First-principles data

formula & space group & system & functional & remark & result \\
\hline
Al2 Ba1 Mg1 Si1 & Imm2 & - & DFT-HSE06 & - & mean density of states in a window of roughly ±0.2 eV centred on E$_F$ 0.214 states/eV per atom \\
As4 Mg1 Sn2 Zn1 & I$\bar{4}$ & Bi at the Mg position (BiMg), substitution level 1/5 & DFT-r2SCAN & - & unit-cell parameter a 6.018 Å; c-axis length 11.99 Å; average distance from the impurity site to the 4 nearest atoms 2.855 Å; ΔV/V (per-atom volumes) 2.553 % \\
Ba1 Sb1 Tl1 & P6$_3$mc & - & DFT-PBEsol & - & Debye temperature from elastic constants 152.9 K \\
Hg1 S2 Zr1 & R$\bar{3}$m & - & PET-MAD-S 1.6 (machine-learned potential) & - & bulk modulus B$_0$ 17 GPa \\
half-Heusler LiMgN(110) slab & - & 8.8 Å thick film & MACE-MPA-0 (machine-learned potential) & - & surface energy 1.23 J m⁻² \\
ordered Cd$_{0.5}$Zn$_{0.5}$S & F$\bar{4}$3m & neutral S monovacancy (VS) (next to 4 Cd), 32-atom supercell, referenced to the pure elements & AM05 & doubtful: it includes the strain energy of another functional's geometry & ΔE$_f$ 2.02 eV \\
TiPt2 & Immm & (010) surface, 5.7 Å film & DFT-r2SCAN & - & work function 4.43 eV \\
GeNO2 & Pm & neutral O vacancy (site 3 of 4), 32-atom cell, from the pure elements & r2SCAN+D3(BJ) & - & ΔE$_f$ 3.78 eV \\
As2 Mg2 Y1(11$\bar{2}$0) slab & P$\bar{3}$m1 & 10.7 Å thick film & HSEsol & - & calculated bandgap 0.00 eV \\
Pd1 Zn5(010) slab & Cmmm & 11.5 Å thick film & N12 & doubtful: it includes the strain energy of another functional's geometry & surface energy 1.20 J m⁻² \\
TiSiC2 & R3m & (11-20) surface, 6.3 Å film & DFT-PBEsol & doubtful: the cells may differ in a second way, such as a distortion that only some of them made, so their differences needn't come from the stated change & EA 3.97 eV \\
ordered GaTe$_{0.375}$Se$_{0.625}$ & Pm & neutral Se antisite on the Te site (SeTe) (site 2 of 3), 32-atom simulation cell & HSE06+D3(BJ) & - & calculated widest band gap in the vicinity of the Fermi level 1.366 eV; calculated electronic gap between occupied and empty levels 1.366 eV \\